amorphous InGaZnO4 quenched at 270 K/ps, O atom (bonded to 2 In and 2 Zn; to 2 In and 1 Zn without the defect; 2.73 Å from the defect) at an O vacancy holding one H (charge -1; as H on metal; the missing O was bonded to 1 In, 1 Ga and 1 Zn; nearest metals Zn at 1.6 Å, In at 2.0 Å, Ga at 2.5 Å, Zn at 3.1 Å and Zn at 3.5 Å); HSE06 on r²SCAN geometries (remark: such values missed their lab check; a learned potential made the glass; it may ionize in a larger cell; metals trap two of the electrons, and in HSE06 such forms are almost never as stable as charge +1; includes a lasting rearrangement of the glass); ¹⁷O quadrupole coupling constant (C_Q): 1.18 MHz